| Crystal | Case | Method | Remark | Result |
|---|---|---|---|---|
| substitutional Cl on a Cu site at the metastable Al-terminated θ-CuAl2(001)/Ta-terminated WC-type TaN(0001) coincidence interface | solute at an Cu site, 2.0 Å from the interface plane, 1.08 nm² of interface per solute atom, matching 3:15 surface unit cells, rotated 15°, TaN at 0.1% and -3.7% strain | r²SCAN | not checked against measurements; an idealized interface, with no sites tried inside the TaN; the clean interface may be only metastable; may depend strongly on the coverage; the solute relaxes over 1 Å off that site | segregation energy from its most stable form, off the lattice sites beside an empty Cu site, in bulk CuAl2 (negative if bound) -1.01 eV |
| substitutional S on Cu sites at the (101)[010] symmetric tilt grain boundary of θ-phase CuAl2 | one solute per 0.92 nm² of boundary area | RPBE | not checked against measurements; a lower structure of the clean boundary exists; the solute relaxes over 1 Å off that site | segregation energy from its most stable form, off the lattice sites beside an empty Cu site, in bulk CuAl2 (negative if bound) (most stable site) -0.52 eV |